compound; space group; case; theory; remark; result
C8H7Cl4N2O2; P21/m; -; r²SCAN+D3(BJ); -; lowest optical phonon at the zone centre (negative if imaginary) 29.64 cm⁻¹
CdSnBr6; R-3; on the lattice of CdOsBr6; r2SCAN; -; "mean distance to the nearest neighbour 2.621 Å; mean distance from the Sn site to its 6 nearest neighbours 2.604 Å"
Y2Ag2In3; C2/m, #12; -; vdW-DF3-opt2; -; calculated band gap 0.00 eV
La3SiN; Cmcm, #63; -; PBEsol; -; density of states within about 0.2 eV of the Fermi level 0.946 states/eV per atom
Co2PtPd; P4/mmm; -1% uniaxial strain along [001]; PBEsol+DMFT; -; "largest lasting moment of a d shell in the paramagnet 1.797 μB; largest instantaneous moment of a d shell 1.944 μB"
Pb2CdS2Se; C2; -; r2SCAN; doubtful; electron effective mass 0.25 m_e
NbMoS4; R3m, #160; [11-20]–[1-100] shear strain: +3%; HSE06+D3(BJ); -; calculated band gap 0.00 eV
VBiO3; Pnma; -; PBE+U; -; calculated gap between filled and empty bands at the mesh's k-points, which can be wider than the band gap (0 if under 0.1 eV) 1.08 eV
InLu5N6; C2/m, #12; in the LaLu5N6 lattice; PBEsol; -; "mean distance to the nearest neighbour 2.367 Å; mean distance from the In site to its 6 nearest neighbours 2.455 Å"
AsSeBr; P3m1, #156; -; vdW-DF3-opt2; -; calculated band gap 1.02 eV
Be2Ge2PSbAs2; P1, #1; P1 site ordering, fraction of unlike pairs = 58%; r2SCAN; -; formation energy -0.15 eV/atom
IrNi6Au; P4/mmm, #123; -; HSE06; -; magnetic moment 0.84 μB/atom
C10H8Br2Cl2N2Pt; P-1, #2; -; r²SCAN+D3(BJ); -; calculated smallest direct gap 2.319 eV
Li2TlGaSe2Te2; P1, #1; -; HSE06; -; calculated band gap 0.49 eV
Ca2PdGa3Al4; P-4m2, #115; -; HSE06; -; lowest optical phonon at the zone centre (negative if imaginary) 57.82 cm⁻¹
NaHSe; P2_1/m, #11; [001]–[010] shear strain: +2.25%; GLLB-SC; -; electron effective mass 0.35 m_e
Y4Ag4Se3STe4; Pm; -; r²SCAN+D3(BJ)-ATM; doubtful; electron effective mass 0.59 m_e
AuSn2Bi; P21/m; -; PET-OMat-S (machine-learned potential); -; lowest optical phonon at the zone centre (negative if imaginary) 12.37 cm⁻¹
Sc4Pd5In; P4/mmm; -; HSE06; -; volume 17.9 Å³/atom
V4MnRu; P4/mmm, #123; -; SCAN; -; density of states within about 0.2 eV of the Fermi level 0.573 states/eV per atom
Hf3MoC2N2; R-3m, #166; -; PET-OMat-S (machine-learned potential); -; lowest optical phonon at the zone centre (negative if imaginary) 88.65 cm⁻¹
Sc3VO6; R3, #146; -; HSE06; -; magnetic moment 0.20 μB/atom
RhPdAs; P4/nmm, #129; uniaxial strain ε = +0.8% along [100]; PBEsol; -; volume 15.2 Å³/atom
W3Au; Pm-3n, #223; uniaxial strain ε = +1.6% along [111]; AM05; -; calculated band gap 0.00 eV